Computed values

ωB97M-V//ωB97X-D3(BJ) run on the gas-phase abstraction TaH3Cp2 + CH3 → TaH2Cp2 + CH4 finished: Eckart κ(T) for the highest transition state at T = 100 °C = 1, Eckart κ(T) for the highest transition state at T = 200 °C = 1, Eckart κ(T) for the highest transition state at T = 300 °C = 1, Eckart κ(T) for the highest transition state at T = 400 °C = 1
r2SCAN+rVV10 run on Ru(0001), with a quarter layer of O in hcp hollows (2×2), band of the C-H stretch of CH3 bonded to N (mixed with the antisymmetric C-H stretch of CH3 bonded to N; the 2nd highest in wavenumber of 4 such; 2 modes per cell) at the reacting site after the step Hf(NMe2)4 → Hf(NMe2)3* + NMe2*, 1.0 nm² surface cell (remark: not checked against measurements; the product may have lower forms) finished: I_IR per cell (E ⊥ surface) = 59 km/mol
r²SCAN run on monoclinic HfO2 (P21/c), nearest-neighbor W_Hf–C_O pair, 0 charge state, on the oxygen site with 3 hafnium neighbors between 2.04 and 2.14 Å finished: Bader charge on a single O atom at 3.2 Å from the defect centre, the lower of 2 distinct values there = -1.35 e, q_Bader(O) for one atom 3.2 Å from the defect center (higher of 2 distinct values at this distance) = -1.29 e, Bader charge of one Hf atom 3.3 Å from the defect center = 2.65 e, Bader charge of one O atom 3.3 Å from the defect center = -1.32 e, Bader charge of one O atom 3.4 Å from the defect center = -1.35 e, Bader charge on a single O atom at 3.6 Å from the defect centre, the lower of 2 distinct values there = -1.35 e
PBEsol ΔSCF on r2SCAN+rVV10 geometries run on a-SiO2 terminated by OSi(CH3)3 (2.1 nm⁻²) and OH (2.1 nm⁻²), surface C atom (bonded to 3 H, and to O of the adsorbate; level with the adsorbate-free surface's top heavy atom) beside reacted O3 (turned into CH3O3 (with CH3 from the slab, on Si)), at a coverage of 0.69/nm² (remark: its lab check passed, but had no case like this; one small patch, and a learned potential made the glass; the surface is metastable, as it has a lower form; other products may be lower) finished: binding energy E_b of the carbon 1s level with respect to the vacuum level of the surface without adsorbates (calibrated to one measured line) = 291.05 eV
ωB97X-D3(BJ) run on the gas-phase abstraction Rh(EtCp)(chd) + OH → Rh(cyclo[C(CH2CH2)CHCHCHCH])(chd) + H2O, chd: 1,3-cyclohexadiene finished: Rh Hirshfeld charge (first product) = 0.33 e, length of the newly formed O–H bond in the second product = 0.96 Å, MBO of the newly formed O–H bond in product 2 = 1.00, Hirshfeld charge of the oxygen atom in the second product = -0.33 e
binary-encounter-Bethe (BEB) theory on G0W0 levels//ωB97X-D3(BJ) run on gaseous SOI2, name: diiodooxosulfur (remark: this method missed its lab check) finished: maximum total ionisation cross section by electron impact = 15.4 Å²
LAK on r2SCAN geometries run on amorphous InGaZnO4 (cooled at 3 K/ps), O atom (bonded to 2 Ga and 1 Zn; 3.82 Å from the defect) at interstitial H (charge +1; as a hydroxyl; nearest metals Ga at 2.4 Å, Zn at 2.5 Å, In at 2.9 Å, Zn at 3.0 Å and Ga at 3.3 Å) (remark: such values missed their lab check; a learned potential made the glass) finished: ¹⁷O C_Q = 4.06 MHz
r²SCAN run on SrF2 (Fm-3m), CaF2-type, under pure shear stress on (111) along [11-2] finished: shear force per unit deformed area at 21% shear strain = 7.90 GPa
r2SCAN with half a core hole run on amorphous In-Ga-Zn oxide (In:Ga:Zn = 2:1:3), O atom (neighbours Zn at 1.87 Å (which has 3 O), Zn at 1.98 Å (4 O), Zn at 2.04 Å (4 O), Zn at 2.07 Å (5 O); 2.93 Å from the defect) at an O vacancy (charge +2; the missing O was bonded to 2 Ga and 1 Zn; nearest metals Ga at 1.4 Å, Zn at 2.2 Å, Ga at 2.5 Å, Zn at 2.7 Å and Zn at 2.8 Å), 1 eV broadening, energy scale calibrated to ZnO's measured peak (remark: such values missed their lab check; a learned potential made the glass; includes a lasting rearrangement of the glass) finished: O K-edge absorption onset at a cross section of 0.25 Mb = 531.90 eV, centroid energy of the O K-edge absorption spectrum between 528 and 548 eV = 538.83 eV, E_peak (O K-edge XAS, peak 1 of 3) = 533.5 eV, O K-edge absorption peak energy (2nd of 3 peaks) = 536.1 eV, O K-edge absorption peak energy (3rd of 3 peaks) = 543.1 eV
HSE06 on r2SCAN geometries run on amorphous In-Ga-Zn oxide (In:Ga:Zn = 2:1:2), O atom (bonded to 3 In at 2.10 to 2.15 Å), defect-free, quenched sample 6 (remark: such values missed their lab check; a learned potential made the glass) finished: ¹⁷O C_Q = 3.15 MHz
ωB97M-V/SMD//B3LYP-D4 run on aqueous cleavage of the Si-H bond of Si(OSiH3)(SiH3)2-H (a cluster model of silicon's native oxide) by HF with H3O⁺, 3 additional explicit water molecules, 1 M preassociated etchant, associative pathway (remark: this method missed its lab check) finished: gas-phase electronic contribution to the activation free energy at 25 °C = 57.0 kJ mol⁻¹, continuum solvation component of the Gibbs free energy barrier at 25 °C = -39.3 kJ mol⁻¹, contribution of the zero-point energy change to the free energy of activation at 25 °C = 6.6 kJ mol⁻¹, thermal enthalpy contribution to ΔG‡ at 25 °C = -0.9 kJ mol⁻¹, entropic contribution (−TΔS‡) to the Gibbs free energy of activation at 25 °C = 58.8 kJ mol⁻¹
HSE run on monoclinic ZrO2 (P21/c), Os_Zr, charge -1, spin 1/2, about C1 symmetry, nucleus: Zr with 7 O at 2.06 to 2.26 Å, 3.19 Å from the atom with the most spin (remark: hardly checked against measurements for such a metal; the isotropic part lacks core polarization) finished: axial hyperfine parameter b of ⁹¹Zr (defined by A∥ = a + 2b) = -0.60 MHz
r2SCAN+rVV10 run on initially bare rutile-phase GeO2(110) with O replaced by Br (2 Br per O) at an areal density of 1.9 O nm⁻², 1.07 nm² supercell (remark: sensitive to the slab's thickness) finished: ΔE_vac vs. the unmodified surface (referenced to the potential deep in the slab) = -0.17 eV
LAK ΔSCF on r2SCAN geometries run on amorphous In-Zn oxide (In:Zn = 1:2), random atom, defect-free (remark: not checked against measurements; a learned potential made the glass) finished: ΔE_B(In 3d) relative to the In average in the defect-free film (mean of 14 sites) = 0.02 eV, shift in In 3d core-electron binding energy (ΔCEBE) from the In average of the film without defects, minimum of 14 sites = -0.50 eV, In 3d chemical shift with respect to the average In 3d binding energy in the defect-free film, highest of 14 sites = 0.54 eV, 1σ scatter in ΔE_B(In 3d) over 14 sites = 0.27 eV, In 3d XPS binding-energy shift from the element's average in the defect-free film (mean over the 9 sites 5-fold coordinated by O) = 0.13 eV, In 3d XPS binding-energy shift from the element's average in the defect-free film (mean over the 5 sites 6-fold coordinated by O) = -0.18 eV
r²SCAN run on Ti at the Ir(111)/α-Al2O3(0001) coincidence interface with Al-terminated α-Al2O3, most favourable interstitial site, a single solute atom per 0.77 nm², 3:1 in-plane cell ratio, misoriented by 30°, Al2O3 strained -1.1%/-1.1% (remark: not checked against measurements; an idealized interface, with no sites tried inside the Al2O3; the cell's two interfaces act on each other across the thin layer) finished: ΔE_seg (bulk Ir substitutional reference, negative = exothermic segregation) = 0.44 eV
ωB97M-V//ωB97X-D3(BJ) run on intermediate of the gas-phase protolysis Ir(hfac)(CO)2 + HI → IrI(CO)2 + Hhfac, singlet, whose only reacting bonds are the old Ir-O and the new Ir-I; Hhfac: hexafluoroacetylacetone (enol), hfac: hexafluoroacetylacetonate (remark: not checked against measurements) finished: H_rel (298 K, separated reactants as zero) = -73.9 kJ mol⁻¹
rev-vdW-DF2 run on 5-atom zinc cluster on the bare (0001) face of β-Si3N4, unreacted with the surface (remark: the same calculation in r2SCAN+rVV10 missed its lab check; the surface is metastable, as it has a lower form) finished: ΔE(upright or heaped − flat-lying) = 0.40 eV
GGA-PBEsol run on calcium-doped ZrO2 in the polar Pca2_1 phase, Ca on 6.25% of cation sites with compensating V_O on 3.12% of O sites, (111) thin film under 0% epitaxial strain, equal biaxial, one Zr30Ca2O62 SQS supercell, single-domain, Cartesian 1 along the longest lattice vector of the polar cell, 3 along +P with fluorite as the zero of polarization (remark: not checked against measurements; the polar phase is strongly distorted) finished: piezoelectric tensor component e33 = 0.28 C/m2, piezoelectric tensor component e31 = 0.84 C/m2, piezoelectric tensor component e32 = -0.83 C/m2, piezoelectric tensor component e15 = 0.17 C/m2, piezoelectric tensor component e24 = 0.88 C/m2
ωB97M-V/SMD//B3LYP-D4 run on hydrolytic Si–O bond cleavage in the gallium silicate cluster SiF3-OGa(OH)2(H2O) with aqueous H3O⁺ as the acid, plus 3 explicit H2O, etchant conc. 1 M, proceeding associatively (remark: this method missed its lab check; includes the metal's uptake of water; the metal may hold too few waters; forms with a further bridge, which can be much lower, were left out) finished: G_rel of the reactant complex (RC) at 25 °C, with the infinitely separated reactants set to zero = -17.3 kJ mol⁻¹, free energy of the Si–O bond-forming transition state TS1 relative to the isolated reactants at 25 °C = 12.4 kJ mol⁻¹, free energy of intermediate 1 (adduct) at 25 °C with respect to the separated reactants = 2.6 kJ mol⁻¹, ΔG(separated reactants → adduct Int2) at 25 °C = -12.4 kJ mol⁻¹, Gibbs energy ΔG of transition state 3 (involving 2 hydrogen transfers) at 25 °C referenced to the reactants at infinite separation = 13.9 kJ mol⁻¹, ΔG(INT3, adduct) vs. separated reactants at 25 °C = -7.7 kJ mol⁻¹
DD-RSH-CAM run on ordered Mg0.5Zn0.5Se (P-4m2), Ir_Mg, alloy with an ordered atomic arrangement finished: nearest-neighbour Ir–Se distance, charge state 0 = 2.51 Å, iridium displacement from the lattice site in the 0 charge state = 0.01 Å, nearest-neighbour Ir–Se distance, charge state -1 = 2.45 Å, iridium displacement from the lattice site in the -1 charge state = 0.40 Å
r2SCAN-D4/SMD//B3LYP-D4 with no outer waters run on aqueous conversion of [Ba(NO3)(H2O)8]⁺ (capped square antiprismatic, singlet, ligand bound by 1 O) to [Ba(NO3)(H2O)7]⁺ (capped square antiprismatic, singlet, ligand bound by 2 O), balanced by liquid water; ligand, in any protonation state: nitrate (remark: not checked against measurements) finished: standard Gibbs energy change (ΔG°, 25 °C) = -11.0 kJ mol⁻¹
ωB97M-V//r2SCAN+rVV10 run on chlorine-treated α-Al2O3(0001) carrying 5.1 terminal Cl/nm² and 5.1 bridging OH/nm², reaction O-H* + Ti(OiPr)4 → O-Ti(OiPr)3* + iPrOH (first ligand exchange), 1.37 nm² supercell (remark: r2SCAN+rVV10 missed its lab check on barriers; a higher saddle may lie on the way; a lower path may exist; the saddle covers only a later part of the step) finished: activation barrier from an intermediate = 3.24 eV, apparent barrier referenced to separated reactants = 1.29 eV
HSE run on c-BN, nearest-neighbor V_N–Be_B pair, charge -1, spin 1/2, about Cs symmetry, nucleus: B with 3 N at 1.54 to 1.62 Å, 2.67 Å from the atom with the most spin, mean of 2 alike (remark: in a test radical the isotropic part was over 25% off the all-electron value) finished: smallest-magnitude principal value of the ¹¹B hyperfine tensor = 60.8 MHz, intermediate-magnitude principal value of the ¹¹B hyperfine tensor = 61.8 MHz, principal ¹¹B hyperfine coupling constant with the largest absolute value = 82.6 MHz, core polarisation term of the ¹¹B isotropic HFCC = -6.30 MHz
ωB97X-D3(BJ) run on gaseous SiF3(hmds)⁺, doublet, cation of: (bis(trimethylsilyl)amino)trifluorosilane finished: vibrational zero-point energy = 6.553 eV
HSE run on wurtzite AlN (P63mc), nearest-neighbor Si_Al–Ca_Al pair, charge +1, spin 1/2, about C1 symmetry, nucleus: Al with 4 N at 1.86 to 1.90 Å, 1.9 Å from the atom with the most spin, the higher in isotropic coupling's size of 2 such (remark: the isotropic part lacks core polarization) finished: smallest-magnitude principal component of A(²⁷Al) = -26.7 MHz, intermediate-magnitude principal value of the ²⁷Al hyperfine tensor = -28.9 MHz, largest-magnitude principal component of A(²⁷Al) = -29.7 MHz
optB88-vdW//rev-vdW-DF2 run on the reaction Co(EtCp)2* → Co(EtCp)* + (EtCp)* on Si-terminated CoSi2(111) precovered with 5.4 Cl per nm², 1.49 nm² cell (remark: the same calculation in rev-vdW-DF2 missed its lab check on clean surfaces' barriers; the saddle has no imaginary mode on a rigid slab; any barrier to entering the layer is left out; DFT didn't follow the whole path; the saddle is mainly another motion than the bond's breaking) finished: transition-state energy relative to the gas-phase reactant = -0.34 eV
RPBE on r2SCAN geometries run on NiSi (Pnma), Cr_Si, rich limits from the elemental reference phases or the onset of spontaneous vacancy formation, neglecting secondary compound phases (remark: not checked against measurements) finished: Cr impurity formation energy in the Ni-rich limit, referenced to bulk Cr = 0.83 eV, Cr impurity formation energy in the Si-rich limit, referenced to bulk Cr = 1.76 eV
binary-encounter-Bethe (BEB) theory on G0W0 levels//ωB97X-D3(BJ) run on gaseous Co(allyl)(CO)2, name: (allyl)dicarbonylcobalt (remark: not checked against measurements) finished: total ionisation cross section σ_ion for 50 eV electrons = 16.6 Å², total ionisation cross section σ_ion for 70 eV electrons = 18.2 Å², total ionisation cross section σ_ion for 100 eV electrons = 18.4 Å², total ionisation cross section σ_ion for 200 eV electrons = 15.8 Å², total ionisation cross section σ_ion for 500 eV electrons = 10.0 Å², total ionisation cross section σ_ion for 1000 eV electrons = 6.29 Å²
r2SCAN-D4/SMD//B3LYP-D4 run on F⁻-induced rupture of the Si-O linkage in the Si(CF3)(OH)2-OSiH3 cluster (a model of a low-k film or a silane monolayer) in aqueous solution, plus 3 explicit H2O, etchant conc. 1 M, proceeding associatively (remark: this method missed its lab check) finished: activation free energy at 25 °C (largest rise from the reactants or any earlier minimum) = 66.8 kJ mol⁻¹, log10 of the Eyring rate constant per bond (s⁻¹) at 25 °C and 1 M etchant = 1.1
optB88-vdW//rev-vdW-DF2 run on reaction Rh(cyclo[CCH2CH2CHCHCH2CH2CH])(acac)* → Rh(acac)* + cyclo[CCH2CH2CHCHCH2CH2CH]* on Rh(100), acac: acetylacetonate (remark: this method puts whole depositions too far uphill) finished: reaction energy with each species adsorbed separately = 0.37 eV
PW6B95-D3(BJ)//ωB97X-D3(BJ) run on protonolysis reaction Ta(CH3)3Cl2(g) + CH3SH(g) → Ta(CH3S)(CH3)2Cl2(g) + CH4(g) (remark: the same calculation in ωB97M-V missed its lab check on activation energies) finished: enthalpy barrier at 298 K with respect to the free reactants on the singlet potential energy surface = 50.8 kJ mol⁻¹
ωB97X-D3(BJ) run on Al(CH3O)2(CH3) + CH3OH → Al(CH3O)3 + CH4 TS (protolysis, gas phase), along the singlet reaction coordinate finished: incipient H–C bond distance = 1.47 Å, Mayer bond order of the forming H-C bond = 0.39